{"formula": "gaseous MgF", "case": "name: magnesium monofluoride", "xc": "ωB97X-D3(BJ)", "zero-point energy [eV]": 0.043, "harmonic vibrational wavenumber [cm-1]": 697}
{"formula": "gaseous PCl2(SH)⁺", "case": "doublet, cation of: dichloro(sulfanyl)phosphine", "xc": "ωB97X-D3(BJ)", "zero-point energy [eV]": 0.388, "lowest harmonic frequency [cm-1]": 170, "highest harmonic vibrational frequency [cm-1]": 2698}
{"formula": "gaseous HfMeCl2", "case": "name: dichloro(methyl)hafnium", "xc": "ωB97X-D3(BJ)", "zero-point energy [eV]": 0.976, "lowest harmonic frequency [cm-1]": 31, "highest harmonic vibrational frequency [cm-1]": 3115}
{"formula": "gaseous TiClBr⁺", "case": "doublet, cation of: bromochlorotitanium", "xc": "ωB97X-D3(BJ)", "zero-point energy [eV]": 0.063}
{"formula": "gaseous GaH2⁺", "case": "singlet, cation of: gallium dihydride", "xc": "ωB97X-D3(BJ)", "zero-point energy [eV]": 0.356}
{"formula": "gaseous W(CO)2(N2)⁻", "case": "doublet, anion of: dicarbonyl(dinitrogen)tungsten", "xc": "ωB97X-D3(BJ)", "zero-point energy [eV]": 0.677, "lowest harmonic frequency [cm-1]": 89, "highest harmonic vibrational frequency [cm-1]": 2196}
{"formula": "gaseous C2F3I", "case": "name: trifluoroiodoethylene", "xc": "ωB97X-D3(BJ)", "zero-point energy [eV]": 0.530, "lowest harmonic frequency [cm-1]": 148, "highest harmonic vibrational frequency [cm-1]": 1854}
{"formula": "gaseous SbS2", "case": "name: antimony disulfide", "xc": "ωB97X-D3(BJ)", "zero-point energy [eV]": 0.063}
{"formula": "gaseous WF3(NH2)⁻", "case": "doublet, anion of: amidotrifluorotungsten", "xc": "ωB97X-D3(BJ)", "zero-point energy [eV]": 0.832, "lowest harmonic frequency [cm-1]": 107, "highest harmonic vibrational frequency [cm-1]": 3661}
{"formula": "gaseous Ni(C2H4)(CO)3⁻", "case": "doublet, in loosely held pieces, anion of: tricarbonyl(ethylene)nickel", "xc": "ωB97X-D3(BJ)", "zero-point energy [eV]": 2.036}
{"formula": "gaseous Sn(tBu)(NMe2)2⁻", "case": "singlet, anion of: (tert-butyl)bis(dimethylamido)tin", "xc": "ωB97X-D3(BJ)", "zero-point energy [eV]": 7.674}
{"formula": "gaseous AlH2(OMe)", "case": "name: dihydrido(methoxo)aluminium", "xc": "ωB97X-D3(BJ)", "zero-point energy [eV]": 1.516, "lowest harmonic frequency [cm-1]": 118, "highest harmonic vibrational frequency [cm-1]": 3103}
{"formula": "gaseous RhCp(CO)(CNMe)⁺", "case": "doublet, cation of: carbonyl(cyclopentadienyl)(methyl isocyanide)rhodium", "xc": "ωB97X-D3(BJ)", "zero-point energy [eV]": 3.868}
{"formula": "gaseous AlMe3(OMe2)⁺", "case": "doublet, cation of: (dimethyl ether)trimethylaluminium", "xc": "ωB97X-D3(BJ)", "zero-point energy [eV]": 5.133}
{"formula": "gaseous Mo(C2Me2)(CO)4⁻", "case": "doublet, anion of: (2-butyne)tetracarbonylmolybdenum", "xc": "ωB97X-D3(BJ)", "zero-point energy [eV]": 3.197}
{"formula": "gaseous SnH(OH)2⁻", "case": "singlet, anion of: hydridodihydroxotin", "xc": "ωB97X-D3(BJ)", "zero-point energy [eV]": 0.839, "lowest harmonic frequency [cm-1]": 110, "highest harmonic vibrational frequency [cm-1]": 3895}